ScGaS3 (space group Pnma) / r²SCAN / average on-site harmonic force constant for scandium 141 N/m / average on-site harmonic force constant for gallium 182 N/m / average on-site harmonic force constant for sulfur 137 N/m
AgScSnS4 (space group No. 74), holes / r²SCAN + SOC (remark: The undoped crystal's own electrons and holes change the coefficient by 10 μV/K or more up to 10¹⁹ per cm³ at 600 K and up to 10²⁰ at 900 K, and the second set's often at heavier doping and lower temperature too. Those values, of which some even have their sign reversed, hang on the gap, and on giving electrons and holes the same relaxation time. r2SCAN usually makes a gap too narrow. HSE06 gives these bands a gap of 0.92 eV) / maximum power factor per unit relaxation time (PF/τ) at 300 K 14 ×10¹⁰ W/(m K² s) / maximum power factor per unit relaxation time (PF/τ) at 600 K 36 ×10¹⁰ W/(m K² s) / maximum power factor per unit relaxation time (PF/τ) at 900 K 51 ×10¹⁰ W/(m K² s)
Rb2AgVS4 (space group No. 70) / r²SCAN+rVV10 / average frequency weighted by the Rb partial VDOS 71 cm^-1 / average frequency weighted by the Ag partial VDOS 86 cm^-1 / average frequency weighted by the V partial VDOS 311 cm^-1 / average frequency weighted by the S partial VDOS 229 cm^-1
LiFeGe2O6 (space group C2/c) / r²SCAN+U (remark: has imaginary modes; without LO-TO splitting) / ω_max(Γ) 912 cm^-1
Y6PdBr10 (space group No. 2), temperature: 600 K / r²SCAN+rVV10 / κL ∥ a (within one 100 nm grain) 0.51 W/m·K / b-axis lattice thermal conductivity of a single 100 nm grain 0.46 W/m·K / phonon thermal conductivity in the c direction inside one 100 nm grain 0.43 W/m·K
Li2TaNbO6 (space group No. 99) / r²SCAN (remark: signs depend on the cell's orientation) / electro-optic coefficient r51 17.5 pm/V / electro-optic coefficient r33 11.2 pm/V / electro-optic coefficient r13 6.58 pm/V
Cd2SeS (space group No. 115), holes / HSE06 + SOC / maximum power factor per unit relaxation time (PF/τ) at 300 K 8.8 ×10¹⁰ W/(m K² s) / maximum power factor per unit relaxation time (PF/τ) at 600 K 33 ×10¹⁰ W/(m K² s) / maximum power factor per unit relaxation time (PF/τ) at 900 K 63 ×10¹⁰ W/(m K² s)
AsP5 (space group No. 8), temperature: 600 K / r²SCAN+rVV10 / third-order force as a percentage of the second-order force for classical thermal displacements 20 / percentage contribution of four-phonon processes to the scattering of heat-carrying phonons 15 / Wigner coherence term as a percentage of total κL 1
Ag3CuF8 (space group R-3m) / r²SCAN / one-dimensional rms displacement of Ag atoms at 0 K 0.041 Å / one-dimensional rms displacement of Cu atoms at 0 K 0.038 Å / one-dimensional rms displacement of F atoms at 0 K 0.066 Å
Ge5Te4Se (space group No. 139), holes / HSE06 + SOC / Seebeck coefficient α for a doping density of 1e+18/cm³ at 600 K 240 μV/K / Seebeck coefficient α for a doping density of 1e+19/cm³ at 600 K 274 μV/K / Seebeck coefficient α for a doping density of 1e+20/cm³ at 600 K 169 μV/K / Seebeck coefficient α for a doping density of 1e+21/cm³ at 600 K 62 μV/K
Ti2Ru3Sb2 (space group No. 160), temperature: 600 K / r²SCAN / phonon thermal conductivity 5.6 W/m·K / lattice thermal conductivity κ_pure of isotopically pure material 5.7 W/m·K / lattice thermal conductivity κL for 100 nm grains 4.1 W/m·K / thermal diffusivity α (lattice only) 2.3 mm²/s / constant-volume heat capacity 2.42 MJ/(m³ K) / heat-capacity-weighted mean anharmonic linewidth relative to frequency (%) 0.86
AsP3 (space group No. 8), temperature: 300 K / r²SCAN+rVV10 / median mean free path Λ of thermal energy carriers 73 nm / median phonon group velocity (heat-carrying modes) 3.0 km s⁻¹ / median phonon lifetime (heat-carrying modes) 22 ps